## hexagonal Sc6CuSb2 (No. 189)
DFT (r2SCAN) results
absorption of a small sphere in water (400 to 700 nm): 18 μm²/μm³
absorption of a small sphere in water (700 to 1350 nm): 6.4 μm²/μm³

## orthorhombic Zr3Cu9Al2 (No. 71)
DFT (r2SCAN) results
absorption of a small sphere in water (400 to 700 nm): 19 μm²/μm³
absorption of a small sphere in water (700 to 1350 nm): 5.0 μm²/μm³

## tetragonal Cs2Yb2AsP (No. 99)
r²SCAN+rVV10 results
absorption of a small sphere in water (400 to 700 nm): 4.6 μm²/μm³
absorption of a small sphere in water (700 to 1350 nm): 6.2 μm²/μm³

## La2YMgO (P4/mmm)
r²SCAN+rVV10 results
absorption of a small sphere in water (400 to 700 nm): 24 μm²/μm³
absorption of a small sphere in water (700 to 1350 nm): 6.1 μm²/μm³